Computed values

[LDA] Ta2VSi6 [No. 21]: average DOS within approximately ±0.2 eV of the Fermi level = 0.404 states/eV per atom
[LDA] EuScAl8 [No. 12], -2.25% [010] uniaxial strain, lateral dimensions fixed: average DOS within approximately ±0.2 eV of the Fermi level = 0.524 states/eV per atom, DOS spin polarization near EF = 15.69 %, largest local spin magnetic moment μ_spin = 6.506 μ_B, elastic strain energy = 3.153 meV per atom, uniaxial tensile stress (negative in compression) = -2.322 GPa
[r²SCAN+rVV10] SnCd3Se2Te2 [No. 99], biaxial ε∥ = +2%, (001) plane: average DOS within approximately ±0.2 eV of the Fermi level = 0.168 states/eV per atom
[GGA-PBE] alpha-Sr2CrO4: average DOS within approximately ±0.2 eV of the Fermi level = 0.398 states/eV per atom, DOS spin polarization near EF = 98.85 %, largest local spin magnetic moment μ_spin = 1.801 μ_B
[GGA-PBEsol] PdNiSi [No. 189], +3% axial strain in the [0001] direction: average DOS within approximately ±0.2 eV of the Fermi level = 0.259 states/eV per atom, uniaxial tensile stress (negative in compression) = 2.204 GPa
[optB88-vdW] ZrTaCN [P4/mmm]: average DOS within approximately ±0.2 eV of the Fermi level = 0.337 states/eV per atom, mean Fermi velocity ⟨vF⟩ = 8.550 10⁵ m/s
[PW91] ordered PtGe0.5Si0.5 [No. 26], under +0.75% shear between [100] and [001]: average DOS within approximately ±0.2 eV of the Fermi level = 0.246 states/eV per atom
[GGA-PBE] GdNi [No. 63], -2.4% axial strain in the [001] direction: average DOS within approximately ±0.2 eV of the Fermi level = 0.796 states/eV per atom, mean Fermi velocity ⟨vF⟩ = 3.658 10⁵ m/s, DOS spin polarization near EF = 1.29 %, largest local spin magnetic moment μ_spin = 6.853 μ_B, elastic strain energy = 1.502 meV per atom, uniaxial tensile stress (negative in compression) = -0.902 GPa
[GGA-PBE] cubic perovskite lanthanum cobalt oxide: average DOS within approximately ±0.2 eV of the Fermi level = 0.846 states/eV per atom, DOS spin polarization near EF = -79.59 %
[LDA] AlRu [No. 166]: average DOS within approximately ±0.2 eV of the Fermi level = 0.725 states/eV per atom, mean Fermi velocity ⟨vF⟩ = 4.327 10⁵ m/s
[LDA] Th2Cu [No. 140]: average DOS within approximately ±0.2 eV of the Fermi level = 1.168 states/eV per atom
[LDA] SnMoSe4 [No. 187], biaxial ε∥ = +1.5%, (0001) plane: average DOS within approximately ±0.2 eV of the Fermi level = 0.309 states/eV per atom
[GGA-PBE] BaCu2As2 [No. 12]: average DOS within approximately ±0.2 eV of the Fermi level = 0.450 states/eV per atom
[LDA] WReS3Se [P3m1]: average DOS within approximately ±0.2 eV of the Fermi level = 0.563 states/eV per atom, DOS spin polarization near EF = 4.35 %, largest local spin magnetic moment μ_spin = 0.217 μ_B
[PBE+D2] LiAsSe2 [No. 123] (remark: doubtful): average DOS within approximately ±0.2 eV of the Fermi level = 0.160 states/eV per atom
[LDA] WC-type niobium mononitride, biaxial ε∥ = -2.4%, (10-10) plane: average DOS within approximately ±0.2 eV of the Fermi level = 0.129 states/eV per atom
[optB86b-vdW] GeZnSSe [Pmm2]: average DOS within approximately ±0.2 eV of the Fermi level = 0.089 states/eV per atom
[RPBE] CaHfAg2Sn4 [No. 123], -1.5% [110] uniaxial strain, lateral dimensions fixed: average DOS within approximately ±0.2 eV of the Fermi level = 0.409 states/eV per atom
[MS2] Zn4SnSeTe4 [No. 99]: average DOS within approximately ±0.2 eV of the Fermi level = 0.321 states/eV per atom
[GGA-PBE] Pt3PdZn4 [No. 25], biaxial ε∥ = +2.25%, (001) plane: average DOS within approximately ±0.2 eV of the Fermi level = 0.226 states/eV per atom
[GGA-PBE] ordered NiGe0.5Si0.5 [No. 31], +2.4% axial strain in the [001] direction: average DOS within approximately ±0.2 eV of the Fermi level = 0.307 states/eV per atom, elastic strain energy = 3.210 meV per atom, uniaxial tensile stress (negative in compression) = 3.132 GPa
[GGA-PBE] CoAg [No. 187] (remark: doubtful): average DOS within approximately ±0.2 eV of the Fermi level = 0.998 states/eV per atom
[LDA+SOC] Fe7Mo [No. 187], P = 4 GPa: average DOS within approximately ±0.2 eV of the Fermi level = 1.101 states/eV per atom
[TPSS] Cu3Hg3P4 [No. 215]: average DOS within approximately ±0.2 eV of the Fermi level = 0.636 states/eV per atom
[PBE+SOC] antifluorite Mg2Sn [Fm-3m], +3% shear strain between [001] and [110]: average DOS within approximately ±0.2 eV of the Fermi level = 0.102 states/eV per atom
[r²SCAN+D3(BJ)] Ag2CdPb [No. 25]: average DOS within approximately ±0.2 eV of the Fermi level = 0.293 states/eV per atom, mean Fermi velocity ⟨vF⟩ = 9.371 10⁵ m/s
[PW91] ReSSe, sheet: average DOS within approximately ±0.2 eV of the Fermi level = 0.787 states/eV per atom
[GGA-PBE] TiVCo2 [No. 25], biaxial ε∥ = +1.2%, (001) plane: average DOS within approximately ±0.2 eV of the Fermi level = 1.357 states/eV per atom, mean Fermi velocity ⟨vF⟩ = 2.283 10⁵ m/s, elastic strain energy = 3.224 meV per atom, average of the two in-plane principal stresses (tension taken as positive) = 3.074 GPa
[optB88-vdW] ZrRu3C [Pm-3m], +1.5% shear strain between [001] and [110]: average DOS within approximately ±0.2 eV of the Fermi level = 0.327 states/eV per atom, elastic strain energy = 1.281 meV per atom, σ_shear = 1.984 GPa
[LAK] CoPdPt2Ge2Si2 [No. 107], biaxial ε∥ = +0.5%, (001) plane: average DOS within approximately ±0.2 eV of the Fermi level = 0.187 states/eV per atom
[GGA-PBEsol] PbSiGe2 [P3m1], +1% biaxial strain in the (0001) plane: average DOS within approximately ±0.2 eV of the Fermi level = 0.204 states/eV per atom, average of the two in-plane principal stresses (tension taken as positive) = 1.163 GPa
[GGA-PBEsol] TaReMo2P4 [Pmm2], -1% biaxial strain in the (001) plane: average DOS within approximately ±0.2 eV of the Fermi level = 0.357 states/eV per atom